| compound | symmetry | functional | result | measured |
|---|---|---|---|---|
| NaBiTe2 | P4/mmm | r2SCAN | density 6.364 g/cm³; mean distance to the nearest neighbour 3.116 Å; lattice constant a 4.516 Å; lattice constant c 6.233 Å; mean distance from the Te site to its 6 nearest neighbours 3.168 Å | - |
| Na2NbBiO6 | R-3 | PBEsol | density 5.901 g/cm³; mean distance to the nearest neighbour 2.058 Å; lattice constant a 5.594 Å; lattice constant c 13.83 Å; mean distance from the Na site to its 3 nearest neighbours 2.325 Å | - |
| rhombohedral Pb2Si3C3Sn2 | R3m | rev-vdW-DF2 | density 6.826 g/cm³; mean distance to the nearest neighbour 2.186 Å; lattice constant a 3.243 Å; lattice constant c 61.88 Å; mean distance from the Pb site to its first shell of neighbours 3.094 Å | - |
| Hf3Sn3N8 | R3 | PBEsol | density 7.870 g/cm³; mean distance to the nearest neighbour 2.039 Å; lattice constant a 10.60 Å; lattice constant c 6.530 Å; mean distance from the Sn site to its 4 nearest neighbours 2.055 Å | - |
| rhombohedral ordered KTa0.5Nb0.5O3 | R3m | LDA | density 5.990 g/cm³; mean distance to the nearest neighbour 2.118 Å; lattice constant a 5.600 Å; lattice constant c 13.72 Å; mean distance from the K site to its 6 nearest neighbours 2.787 Å | - |
| hexagonal GaN | P6_3/mmc | rev-vdW-DF2 | density 4.433 g/cm³; mean distance to the nearest neighbour 1.851 Å; lattice constant a 3.206 Å; mean distance from the Ga site to its 3 nearest neighbours 1.851 Å | GaN (P63mc): density 6.15 g/cm³ (298 K) |
| hexagonal RbSr2AsBr2 | P-6m2 | PBEsol | density 4.004 g/cm³; mean distance to the nearest neighbour 3.210 Å; lattice constant a 4.420 Å; lattice constant c 12.14 Å; mean distance from the Sr site to its 7 nearest neighbours 3.232 Å | - |
| trigonal Zr2Pt3Se10 | P-3m1 | PBE+D3(BJ) | density 7.941 g/cm³; mean distance to the nearest neighbour 2.587 Å; lattice constant a 3.748 Å; lattice constant c 26.77 Å; mean distance from the Zr site to its 6 nearest neighbours 2.691 Å | - |